Calculated properties

amorphous InGaZnO4 of low density (5.53 g/cm³), O atom (neighbours Ga at 1.81 Å (which has 4 O), Zn at 1.92 Å (4 O), In at 2.17 Å (4 O); 3.32 Å from the defect) at an O vacancy (charge 0; the missing O was bonded to 2 In and 1 Ga; nearest metals In at 1.5 Å, Ga at 1.7 Å, In at 2.5 Å, Zn at 3.2 Å and In at 3.5 Å), 1 eV broadening, energy scale calibrated to ZnO's measured peak by r2SCAN with a full core hole (remark: such values missed their lab check; a learned potential made the glass) → O K-edge absorption onset at a cross section of 0.25 Mb 532.20 eV, O K-edge XAS centroid (528–548 eV) 538.86 eV, photon energy of the 1st of 3 absorption maxima at the oxygen K edge 533.5 eV, O K-edge absorption peak energy (2nd of 3 peaks) 538.6 eV, O K-edge XANES peak position (peak 3 of 3) 542.9 eV
amorphous Si3N4 with surface densities of 4.3 NH2 and 4.3 NH per nm², reaction [C5H7O2]* + Ru(dmpd)2 → dmpd* + [C5H7O2]Ru(dmpd) (Ru(dmpd)2 = bis(2,4-dimethylpentadienyl)ruthenium) at a full inhibitor layer of acetylacetone (enol) (bound by Hacac + NH2* → C5H7O2* + NH3; 3.4 per nm²), simulation cell cross-section 1.16 nm² by optB88-vdW//r2SCAN+rVV10 (remark: not checked against measurements; from a constrained structure, not a true saddle; its edge-sharing tetrahedra may be unusually reactive; one patch of a glass that a learned potential made; the slab has a lower form) → apparent barrier (transition state vs. separated reactants) 6.89 eV, E_a from the adsorbed state 7.80 eV
single Ga impurity in porous organosilicate glass (SiCOH) with methyl groups numbering two-thirds of the Si atoms, charge state q = +2, electron chemical potential at midgap, average over the cells' most stable sites by DD-PBE0 on r2SCAN geometries (remark: not checked against measurements; the glass is a bond-switching model) → formation energy with μ_Ga set to the energy of an isolated Ga atom 0.77 eV
Si2H6 adsorbed on hydroxylated wurtzite ZnO(10-10), with 3.0 terminal OH, 3.0 bridging OH and 3.0 H2O per nm², coverage 0.75 per nm², intact by ωB97M-V//r2SCAN+rVV10 (remark: not checked against measurements) → binding energy to the surface (negative if bound) -0.50 eV
α-cristobalite SiO2(101) with 4.9 single silanols per nm², surface O atom (bonded to H and Si, and to Zr of the adsorbate; level with the adsorbate-free surface's top heavy atom) beside reacted Zr(NMe2)4 (turned into C8H26N4Zr (with H2 from the slab, on O)), coverage 0.61 per nm² by r2SCAN on r2SCAN+rVV10 geometries (remark: other products may be lower) → net Bader charge of the oxygen atom in the ground state -1.42 e, q_Bader(O) with the core hole (hole charge included) -0.89 e
dissociation step *Ru(CO)4 → *Ru(CO)3 + *CO on H/Ru(0001) with 3.9 H atoms per nm² already on the surface, cell cross-section 1.02 nm^2 by rev-vdW-DF2 (remark: this method missed its lab check on clean surfaces' barriers; a ligand is bound by another atom than usual; an adsorbed state may be short-lived; the search may have missed a lower arrangement of the layer; an earlier saddle may be higher) → transition-state energy relative to the adsorbed reactant 0.31 eV
bare m-HfO2(-111) surface, ordered monolayer of the thiol C8H18S (R-SH → RS* + H*, R = octyl, H* on a surface anion), 4.58 molecules/nm², 2 per cell by optB88-vdW on rev-vdW-DF2 geometries (remark: not checked against measurements; protons moved, so the layer isn't quite the equation's product) → energy of reaction per attached molecule starting from the unfunctionalised substrate and the gas (negative if downhill) -2.05 eV
the gas-phase reaction ZrCl3(NH2) → ZrCl3 + NH2 by ωB97M(2)//PBE0-D3(BJ) (remark: not checked against measurements) → enthalpy of bond dissociation at 298 K 416.4 kJ/mol